r2SCAN gives IrCo2CuGa4 [R-3m] (remark: doubtful: a missing or small moment may come from starting with too little spin, or none) a D(E) averaged from about 0.2 eV below to about 0.2 eV above E_F of 0.517 states/eV per atom, a c11 of 288.3 GPa, a c12 of 151.2 GPa, a c13 of 128.0 GPa, a c33 of 324.8 GPa and a c44 of 20.76 GPa. rev-vdW-DF2 gives Sn₃Pt₂Se₁₀ [P3̄m1] (+2% biaxial (0001) strain at constant perpendicular cell length) a D(E) averaged from about 0.4 eV below to about 0.4 eV above E_F of 0.206 states/eV per atom, an energy difference ΔE with respect to the unstrained lattice of 9.076 meV/atom and a mean in-plane stress σ_∥ (positive = tensile) of 2.951 GPa. MACE-MPA-0 (machine-learned potential) predicts that Co₆Rh [C2/m] has a cell volume per atom of 12 A^3/atom. PBEsol predicts that Fe₂Cu₃Ge [P6₃/mmc] has a magnetic moment of 0.8 μB per atom. OFR2 predicts that SrSbAsO6 [P-31m] has an electron effective mass m* of 0.50 m₀. SOGGA predicts that Au5Ag4Sb [P3m1] has a D(E) averaged from about 0.2 eV below to about 0.2 eV above E_F of 0.270 states/eV per atom. PBEsol gives Cd₂Mn₂SeTe₃ [P3m1] a max. atomic spin moment m_s of 4.211 μB. PBEsol gives Ta₂MoMn [Fm3̄m] a D(E) averaged from about 0.2 eV below to about 0.2 eV above E_F of 0.688 states/eV per atom, a ⟨v_F⟩ of 4.581 10⁵ m/s, a shear modulus (VRH average) of 107.4 GPa, a VRH-averaged elastic modulus E of 281.5 GPa, a c11 of 443.3 GPa and a c12 of 150.9 GPa.